Computed values

Crystal; Case; Theory; Remark; Result
unsupported (101) nanosheet comprising 4 cationic layers of orthorhombic Pca21-Hf0.5Zr0.5O2; polar c axis, layer-by-layer Hf/Zr ordering, no adsorbates; r2SCAN on r2SCAN+rVV10 geometries; not checked against measurements; "energy of the crystal that it was cut from relative to the bulk monoclinic (P21/c) phase 54.6 meV per cation; vacuum level at the polarization's positive face minus that at its negative face -0.95 eV"
splitting of adsorbed SiI3CH3 into adsorbed SiI2CH3 and one iodine adatom on the silicon-terminated (210) face of TiSi (axis lengths b < c < a); -; rev-vdW-DF2; the saddle is mainly another motion than the bond's breaking; "Si-I distance in the transition state (breaking bond) 2.99 Å; magnitude of the transition state's imaginary frequency (rigid slab) 16 cm-1; net Bader charge on the adsorbate in the transition state -0.80 e; zero-point correction to the forward barrier 0.00 eV"
the reaction CH3CCHCCH2* → CH3CCHCCH* + H* on Al/Co-terminated CoAl(110); -; r2SCAN+rVV10//rev-vdW-DF2; "not checked against measurements; the slab's lower magnetic state isn't used"; reaction energy (each species adsorbed separately) -0.86 eV
thermal ALD of IrSi on Si-terminated IrSi(011) (axes b < a < c) from Ir(acac)(CO)2, then SiH4, then H2; doses: 10 Pa for 2 s then 100 Pa for 10 s then 100 Pa for 10 s, with 5 s purges, acac: acetylacetonate; a mean-field microkinetic model on rev-vdW-DF2 (worse than guessing on published processes); "this model missed its lab check; growth from the precursor alone may be false; the precursor already loosens a ligand as it lands; the model has no sink for the precursor's carbon, so any that stays limits growth; saturation is unsure, as dense layers rebuild the surface; self-limited growth, off the film's composition"; "net Ir growth per cycle (300 °C) 5.8 atoms/nm²; net Si growth per cycle (300 °C) 9.7 atoms/nm²"
non-crystalline Si3N4 with 4.3 surface NH2 and 4.3 surface NH per square nanometer; "reaction N-H* + MoCl5 → N-MoCl4* + HCl at a full inhibitor layer of benzoic acid (bound by PhCOOH + NH2* → C7H5O2* + NH3; 4.3 per nm²), cell footprint 1.16 nm², gas pressure set to 10 Pa"; transition-state theory on HSE06-D3(BJ)//r2SCAN+rVV10; "not checked against measurements; a higher saddle may lie on the way; an unconfirmed saddle; its edge-sharing tetrahedra may be unusually reactive; its electronic state is in doubt; one patch of a glass that a learned potential made; the slab has a lower form; with estimated vibrations"; "Arrhenius activation energy of the reaction from the adsorbed state (400 °C) 2.10 eV; log10 of the rate constant of the reaction from the adsorbed state in s⁻¹ (400 °C) -5.0"
amorphous oxide of Ga and Zn in the atomic ratio 5:1; "17 O atoms (those within 4 Å of the defect) at an O vacancy holding one H (charge -1; as H on metal; the missing O was bonded to 2 Ga and 1 Zn; nearest metals Ga at 1.2 Å, Ga at 1.8 Å, Zn at 2.5 Å, Ga at 3.3 Å and Ga at 3.3 Å)"; r2SCAN; "not checked against measurements; a learned potential made the glass; metals trap two of the electrons, and in HSE06 such forms are almost never as stable as charge +1; without the cell's charged background, about 0.2 eV higher per unit of positive charge"; mean initial-state O 1s binding-energy shift (relative to the same atoms without the defect) -0.20 eV
amorphous InGaZnO4; In atom (bonded to 5 O at 2.08 to 2.28 Å), defect-free, melt-quenched sample 5; r2SCAN; "such values missed their lab check, which had only other elements; a learned potential made the glass"; "quadrupole coupling C_Q of ¹¹⁵In 114 MHz; field-gradient asymmetry η 0.50"
diamond-cubic Ge; O at a substitutional site (OGe), at the measured lattice, charge -2, atom: Ge with 4 Ge at 2.48 to 3.19 Å and 1 O at 3.01 Å, 2.0 Å from the defect; HSE06 ΔSCF on r2SCAN geometries; "such values missed their lab check; one k-point can split like atoms by about 0.3 eV; it made Ge-O's shifts about four times too small"; core-level Ge 2p binding-energy shift (relative to the perfect crystal) -1.18 eV
clean silicon (001) 2×1 surface with one arsenic atom just beneath the site; reaction PH3(g) → PH2* + H* (dissociative adsorption) at the two atoms of one dimer (bare Si and bare Si), 2.36 nm² slab cell; transition-state theory on r2SCAN+rVV10; this method missed its lab check on barriers; "log10 of the rate of crossing the barrier in s⁻¹ (from the gas at 1 Torr, per free site, 600 °C) 4.6; log10 of the rate of crossing the barrier in s⁻¹ (from the gas at 1 Torr, per free site, 800 °C) 4.3; log10 of the rate of crossing the barrier in s⁻¹ (from the gas at 1 Torr, per free site, 1000 °C) 4.0; log10 of the rate constant of crossing the barrier in s⁻¹ (from the adsorbed state, 400 °C) 7.3; log10 of the rate constant of crossing the barrier in s⁻¹ (from the adsorbed state, 600 °C) 8.5; log10 of the rate constant of crossing the barrier in s⁻¹ (from the adsorbed state, 800 °C) 9.3"
the aqueous oxidation of the Si-Si bond of Si(OH)-Si across the dimer of a nine-atom cage cut from Si(100) and capped with H (a cluster model of silicon) by peracetic acid; 3 further explicit waters, etchant at 1 mol/L, multistep oxidation; ωB97M-V/SMD//B3LYP-D4; this method missed its lab check; "Gibbs energy of the reactant complex relative to the separated reactants (25 °C) 11.4 kJ/mol; Gibbs energy of the intermediate relative to the separated reactants (adduct, 25 °C) 72.0 kJ/mol; Gibbs energy of the second transition state relative to the separated reactants (Si-O forms, Si-Si breaks and O-O breaks, 25 °C) 77.6 kJ/mol; Gibbs energy of the product complex relative to the separated reactants (25 °C) -496.1 kJ/mol"
H interstitial near the amorphous HfO2/amorphous InGaZnO4 interface; on the a-InGaZnO4 side, 5.4 Å from interface 2, bonds to O: 1 at charge +1, 1 at charge -1; HISS; "one site in one model; one charge is only metastable; the glass itself may hold the carrier; the H stays a proton, with its electrons on the stack's own atoms; its depth differs with its charge; the same calculation in HSE06 missed its lab check"; transition level above valence band of amorphous InGaZnO4 (+1/-1) 3.89 eV
(3OH + H2O)/GaN(0001) with one adsorbate on each top-layer Ga; adsorbed product of the step O-H* + SiMe3(NMe2) → O-SiMe3* + HNMe2, adsorbed at a surface density of 0.95 × 10¹⁴ per cm²; r2SCAN on r2SCAN+rVV10 geometries; "the slab has an unscreened polarization field; the surface is metastable, as it has a lower form; the product may have lower forms"; shift of the vacuum level by the adsorbate (relative to the adsorbate-free surface) -0.08 eV
aqueous-phase reaction of HF with the cyclic silicon nitride cluster Si(OH)2NH(SiH2NH)2 that breaks the Si–N bond of Si(OH)2-NH; extra explicit waters: 3, etchant: 1 M, mechanism: associative; r2SCAN-D4/SMD//B3LYP-D4; this method missed its lab check; "Gibbs energy of the reactant complex relative to the separated reactants (25 °C) 19.6 kJ/mol; Gibbs energy of the first transition state relative to the separated reactants (Si-F forms, 25 °C) 36.0 kJ/mol; Gibbs energy of the intermediate relative to the separated reactants (adduct, 25 °C) -8.0 kJ/mol; Gibbs energy of the second transition state relative to the separated reactants (Si-N breaks, 25 °C) -6.5 kJ/mol; Gibbs energy of the product complex relative to the separated reactants (25 °C) -49.4 kJ/mol"
amorphous oxide of In and Ga in the atomic ratio 1:2; "Ga atom (neighbours O at 1.85, 1.90, 1.99 and 2.03 Å; nearest metal Ga at 2.73 Å; 1.8 Å from the defect) at an O vacancy (charge +1; the missing O was bonded to 3 Ga; nearest metals Ga at 1.8 Å, Ga at 2.0 Å, Ga at 2.2 Å, In at 3.3 Å and Ga at 3.4 Å)"; LAK on r2SCAN geometries; "not checked against measurements; a learned potential made the glass; the isotropic part lacks core polarization; this form is never the stable one in HSE06"; "isotropic ⁶⁹Ga hyperfine coupling 845 MHz; principal ⁶⁹Ga hyperfine value (smallest in size) 802 MHz; principal ⁶⁹Ga hyperfine value (middle in size) 804 MHz; principal ⁶⁹Ga hyperfine value (largest in size) 931 MHz"
elementary step CH3C(C)N* → CH3CC* + N* at the Al/Ni-terminated (110) surface of NiAl; -; rev-vdW-DF2; not checked against measurements; reaction energy (each species adsorbed separately) 0.04 eV
wet-chemical oxidation of the Si-H bond in a Si(GeH3)(OH)2-H cluster representing SiGe by aqueous HO2⁻; multistep oxidation in 1 M etchant with 3 extra explicit solvent waters; B3LYP-D4/C-PCM; this method missed its lab check; Gibbs energy rise at 25 °C (between the two points that set ωB97M-V's barrier) 57.8 kJ/mol